(2×1) Si(100) with Cl on every dimer atom, one each, etch step (*O)2(*SiCl)SiCl + HCl(g) → (*O)2SiCl2 + *SiHCl (HCl breaking the Si-Si dimer bond; O inserted in two of its back bonds), 1.18 nm² surface cell | RPBE//r2SCAN+rVV10 (remark: not checked against measurements) | adsorption energy before reaction (negative if bound): 0.04 eV | reaction energy (from the separated reactants to the product): 0.31 eV
dissociation of SiHN(C(CH3)(NCH(CH3)2))(CH(CH3)2)* into SiN(C(CH3)(NCH(CH3)2))(CH(CH3)2)* and H* on the Cu(111) surface | r2SCAN+rVV10//rev-vdW-DF2 (remark: the same calculation in rev-vdW-DF2 missed its lab check) | activation barrier from the adsorbed reactant: 0.31 eV
NiSi(101)-Ni (MnP prototype), flat clean surface, slab cut with (Si) as the second layer, 0.21 Å beneath the top one, primitive surface mesh | PBEsol + Boltzmann transport (remark: the same calculation in r2SCAN missed its lab check on pure metals) | diffuseness 1 - p of electron scattering (share of drift momentum lost, 0 if specular): 0.478 | added resistivity times thickness per surface of a thick film (averaged over current directions): 12.72 μΩ cm nm | added resistivity times thickness per surface of a thick film (current along [010]): 10.88 μΩ cm nm | added resistivity times thickness per surface of a thick film (current along [10-1]): 14.56 μΩ cm nm | diffuseness 1 - p of electron scattering (share of drift momentum lost, 0 if specular) (before relaxation): 0.518 | added resistivity times thickness per surface of a thick film (if it were fully diffuse): 26.63 μΩ cm nm
5-layer stack of BN in Ab Bc Ca Ac Ca stacking, anion positions in capital letters, lowest atomic plane first | LDA (remark: not checked against measurements) | computed band gap: 3.81 eV
ZrPtGa (P-62c), r2SCAN-optimized geometry | LAK + Boltzmann transport with a constant mean free path (remark: not checked against measurements) | transverse orbital magnetoresistance Δρ/ρ (averaged over three axes, with field times mean free path at 100 T nm): 1.7 % | transverse orbital magnetoresistance Δρ/ρ (averaged over three axes, with field times mean free path at 1000 T nm): 60 % | longitudinal orbital magnetoresistance Δρ/ρ (averaged over three axes, with field times mean free path at 100 T nm): 0.71 % | longitudinal orbital magnetoresistance Δρ/ρ (averaged over three axes, with field times mean free path at 1000 T nm): 19 %
gaseous Sn(OMe)3, name: trimethoxotin | CCSD(T)//ωB97X-D3(BJ) (remark: not checked against measurements) | vertical ionization energy: 8.34 eV | adiabatic ionization energy: 7.52 eV | vertical electron affinity: 2.36 eV | adiabatic electron affinity: 3.15 eV | anion vertical detachment energy: 3.79 eV
B interstitial at the Σ5 (210)[001] symmetric tilt GB of L12 Al3Sc, 0.89 at/nm² of solute | RPBE (remark: not checked against measurements) | segregation energy from the same sort of site in bulk Al3Sc (negative if bound) (most stable site): -0.71 eV
the reaction CH3C(CH)CHC(C)CH2* + O* → CH3C(C)CHC(C)CH2* + OH* on Ru(10-15) | rev-vdW-DF2 (remark: a much lower path may exist) | C-H distance in the transition state (breaking bond): 1.26 Å | H-O distance in the transition state (forming bond): 1.37 Å | magnitude of the transition state's imaginary frequency (rigid slab): 1051 cm-1 | net Bader charge on the adsorbate in the transition state: -1.91 e | zero-point correction to the forward barrier: -0.16 eV
wurtzite Al0.75Sc0.25N with oxygen substituted on 6.25% of anion sites and a compensating cation-vacancy concentration of 2.08% of cation sites, fully relaxed, one Al35Sc12N45O3 SQS, uniform switching through the layered hexagonal (P6_3/mmc) structure | r2SCAN+rVV10 (remark: not checked against measurements) | switching barrier: 124.4 meV per formula unit | energy of the reversed state relative to the start, with the dopants left in place: 10.7 meV per formula unit
InGaZnO4 in the amorphous state, In atom (bonded to 6 O; to 5 O without the defect; 2.61 Å from the defect) at interstitial H (charge -1; as a hydroxyl; nearest metals Ga at 2.4 Å, In at 2.6 Å, Ga at 2.7 Å, Zn at 2.8 Å and In at 3.3 Å) | r²SCAN (remark: not checked against measurements; a learned potential made the glass; it may ionize in a larger cell; metals trap two of the electrons, and in HSE06 such forms are almost never as stable as charge +1; without the cell's charged background, about 0.2 eV higher per unit of positive charge; with the core hole its sign may differ) | initial-state In 1s binding-energy shift (relative to its element's mean in the defect-free film): 0.12 eV | initial-state In 1s binding-energy shift (relative to the same atom without the defect): -0.11 eV
gas-phase ligand-exchange reaction MoCl5 + AlI3 → MoCl4I + AlClI2 | CCSD(T)//ωB97X-D3(BJ) (remark: not checked against measurements) | reaction enthalpy at 298 K: -27.5 kJ/mol
parallel-stacked bilayer WSe2 along the AbA BcB → AbA CaC sliding path, biaxial strain ε = -2%, site order: bottom to top, uppercase = anion | rev-vdW-DF2 (remark: not checked against measurements; sensitive to the choice of valence shells) | energy of a shear domain wall (Frenkel-Kontorova model): 0.981 eV/nm | energy of a tensile domain wall (Frenkel-Kontorova model): 1.529 eV/nm | width of a tensile domain wall (Frenkel-Kontorova model): 6.95 nm
a regular In-O bond near the interface of amorphous Al2O3 on amorphous InGaZnO4, 3.3 Å into the amorphous InGaZnO4 from interface 2, total charge 0, reaction: In-O + NH3 → In-NH2 + H-O | r²SCAN (remark: one path at one site in one model; not checked against measurements) | forward barrier: 0.98 eV | reverse barrier: 0.49 eV | reaction energy (final less initial state): 0.49 eV
unsupported 4-cation-layer (101) slab cleaved from ferroelectric o-ZrO2 (Pca21), spontaneous polarization along c, (1×2) supercell, 1 O²⁻/74 Å² shifted from the − face to the + face | r2SCAN+rVV10 (remark: not checked against measurements) | energy of the crystal that it was cut from relative to the bulk monoclinic (P21/c) phase: 34.8 meV per cation
In2O3 in the amorphous state, O atom (neighbours In at 2.05 Å (which has 4 O), In at 2.16 Å (6 O), In at 2.16 Å (5 O); 3.52 Å from the defect) at an O vacancy (charge +1; the missing O was bonded to 4 In; nearest metals In at 1.9 Å, In at 2.2 Å, In at 2.3 Å, In at 2.6 Å and In at 3.6 Å) | HSE06 on r2SCAN geometries (remark: not checked against measurements; a learned potential made the glass; it may ionize in a larger cell; this form is never the stable one in HSE06) | isotropic ¹⁷O hyperfine coupling: -16.0 MHz | principal ¹⁷O hyperfine value (smallest in size): -7.5 MHz | principal ¹⁷O hyperfine value (middle in size): -7.6 MHz | principal ¹⁷O hyperfine value (largest in size): -32.7 MHz
sigma-5 (310)[001] symmetric tilt grain boundary in fcc Rh with F impurity, substituted for Rh where the boundary is most open, one solute atom per 0.91 nm² of grain boundary | r²SCAN (remark: this method missed its lab check) | segregation energy from a substitutional site in bulk Rh (negative if bound): -1.23 eV
NH3 adsorbed on monolayer MoS2 (freestanding), associative (non-dissociative) adsorption at 0.72 nm⁻² | r2SCAN+rVV10 (remark: not checked against measurements) | adsorption energy (negative if bound): -0.17 eV
a free-standing (001) film of 4 cation layers cut from θ (C2/m) Al2O3, indexed on a 11.8 × 2.9 × 5.6 Å cell, bare | r2SCAN+rVV10 (remark: this method missed its lab check; it may have no barrier to the lower form; only metastable) | change from the bulk in the spacing between cation layers 1 and 2 (counted from the surface, mean of both faces): 3.3 % | change from the bulk in the spacing between cation layers 2 and 3 (counted from the surface, mean of both faces): -0.3 %
a-Si3N4 with 4.3 NH2/nm² and 4.3 NH/nm², reaction Ru(tmm)(CO)3 → Ru(tmm)(CO)2* + CO (Ru(tmm)(CO)3 = tricarbonyl(trimethylenemethane)ruthenium) at a full inhibitor layer of acetic acid (bound by AcOH + NH2* → C2H3O2* + NH3; 4.3 per nm²), 1.16 nm² supercell | r2SCAN+rVV10 (remark: not checked against measurements; its edge-sharing tetrahedra may be unusually reactive; one patch of a glass that a learned potential made; the slab has a lower form) | reaction energy (from the separated reactants to the separated products): 1.38 eV
dehydrated a-SiO2 (1.4 free OH nm⁻², strained and exposed Si), reaction Hf(NEtMe)4 → Hf(NEtMe)3* + NEtMe* (with further changes of bonds, opening one of the surface's Si-O bonds; Hf(NEtMe)4 = tetrakis(ethylmethylamido)hafnium), 1.45 nm² supercell, gas pressure 10 Pa | transition-state theory on ωB97M-V//r2SCAN+rVV10 (remark: r2SCAN+rVV10 missed its lab check on sticking probabilities; a higher saddle may lie on the way; an upper limit; no saddle was found; one patch of a glass that a learned potential made; the slab has a lower form) | log10 of the reaction probability per collision (250 °C): 0.0
reaction SiI4* → SiI3* + I* on Si-terminated ZrSi2(021) (axes c < a < b) | harmonic transition-state theory on r2SCAN+rVV10//rev-vdW-DF2 (remark: the same calculation in rev-vdW-DF2 missed its lab check on barriers; the barrier may be far too high, as the path may not begin at the reactant's lowest pose; it probably has a faster way to split; no saddle, as the path falls straight to the products) | log10 of the forward rate constant in s⁻¹ (200 °C): 6.1 | log10 of the forward rate constant in s⁻¹ (300 °C): 7.3 | log10 of the forward rate constant in s⁻¹ (400 °C): 8.1 | log10 of the backward rate constant in s⁻¹ (300 °C, per site at unit coverages): -5.1 | log10 of the reaction probability per collision from the gas (300 °C): 0.0
gas-phase dissociative electron attachment e⁻ + ZnH(SiMe3) → Zn(SiMe3)⁻ + H | r2SCAN-D4//ωB97X-D3(BJ) (remark: not checked against measurements) | thermochemical threshold energy at 0 K: 2.38 eV
CaNi2P2 (I4/mmm), Fuchs–Sondheimer p = 0, no grain-boundary scattering, averaged over orientations | PBEsol + a Boltzmann size-effect model (remark: not checked against measurements; its bulk resistivity comes from a calculation that missed its lab check) | thin-film resistivity at 295 K (5 nm thick): 25.9 μΩ cm | thin-film resistivity at 295 K (10 nm thick): 19.9 μΩ cm | thin-film resistivity at 295 K (20 nm thick): 16.6 μΩ cm | thin-film resistivity at 295 K (50 nm thick): 14.6 μΩ cm
AlMe3 adsorbed on bare TaC(100), coverage 0.78 per nm², intact | r2SCAN+rVV10 (remark: this method missed its lab check; counts from the monomer, though the vapour can be largely dimers) | adsorption energy (negative if bound): -2.21 eV
ZnO (zinc oxide) (P63mc), wurtzite phase, under pure shear stress on the (10-10) plane in the [-12-10] direction | r²SCAN (remark: on a k-mesh that may miss the band edges) | computed band gap (at 0% shear strain): 1.23 eV | computed band gap (at 1.4% shear strain): 1.21 eV | computed band gap (at 3.5% shear strain): 1.19 eV | computed band gap (at 7% shear strain): 1.16 eV | computed band gap (at 10.5% shear strain): 1.15 eV | computed band gap (at 14% shear strain): 1.14 eV
free pair of neutral cobalt and bromine atoms, lowest electronic state found, relative to the separated-atom limit | scalar-relativistic LDA (remark: not checked against measurements) | interaction energy (0.6 Å apart): 837.3 eV | interaction energy (0.7 Å apart): 486.0 eV | interaction energy (0.8 Å apart): 285.2 eV | interaction energy (0.9 Å apart): 165.4 eV | interaction energy (1 Å apart): 98.56 eV | interaction energy (1.1 Å apart): 59.27 eV
SiH3Br adsorbed on Si-terminated hexagonal MoSi2(10-11) | detailed balance with unit sticking on rev-vdW-DF2 (remark: this method missed its lab check on binding energies) | log10 of the desorption rate constant in s⁻¹ (200 °C): 11.6 | log10 of the desorption rate constant in s⁻¹ (300 °C): 12.1 | log10 of the desorption rate constant in s⁻¹ (400 °C): 12.5
ordered InAs0.25P0.75 (P-43m), Se at the P position (Se_P), ordered phase of the alloy | DD-RSH-CAM (remark: this method missed its lab check) | highest stable charge: 1 e | lowest stable charge: 0.00 e
atomic Cu incorporated interstitially in silicon-rich a-SiN:H ([H] = 13 at.%), charge state q = 0, lowest-energy site per supercell, averaged over supercells | r²SCAN (remark: the glass is a bond-switching model; the guest binds to a flaw of the glass in some cells) | net spin moment: 1 μB
aqueous [Fe(CH5N)(H2O)5]³⁺ ion, octahedral, sextet, ligand bound by 1 amine N; ligand, in any protonation state: methylamine | B3LYP-D4/C-PCM with no outer waters | highest harmonic wavenumber: 3802 cm-1
S-doped wurtzite Zn0.67Mg0.33O (2.08% anion substitution), relaxed lattice parameters and positions (zero stress), one Zn32Mg16O47S SQS, no configurational averaging | HSE06 (remark: the same calculation in r2SCAN+rVV10 missed its lab check) | optical permittivity perpendicular to c: 3.38 | optical permittivity along c: 3.44
Ni5Ge3 (C2/c), crystal structure from r²SCAN, lattice constants ordered c < b < a | PBEsol | mean Fermi velocity: 3.30 ×10⁵ m/s